{"compound": "TaNb2N3", "space_group": "Amm2", "method": "BLYP", "density of electronic states g(E) within roughly 0.2 eV on either side of the Fermi level [states/eV per atom]": 0.103}